[GFN1-xTB (tight binding)] InGa5PAs5 [Cm]: bulk modulus = 61 GPa
[SevenNet-l3i5 (machine-learned potential)] Mn6IrCoN2 [Fm-3m]: bulk modulus = 119 GPa